Computed values

Formula	Space group	Case	Method	Remark	Result
TaNbNi	Fddd	(100) face, 3.8 Å film	SG4	doubtful: it includes the strain energy of another functional's geometry	specific surface energy 2.90 J m⁻²
Y4SbAsSe2	P2/m	Ge substituting for As, 1 in 4	DFT-LDA	doubtful: it includes the strain energy of another functional's geometry	ΔE_sub 1.18 eV
Cs2PoCl2Br4	I4/mmm	(101) face, 12.5 Å film	SCAN+rVV10	doubtful: it includes the strain energy of another functional's geometry	specific surface energy 0.12 J m⁻²
La2ZnGe	Fm-3m	neutral zinc-on-lanthanum antisite defect, 32-atom cell, from the pure elements	vdW-DF2	doubtful: it includes the strain energy of another functional's geometry	E_f 0.28 eV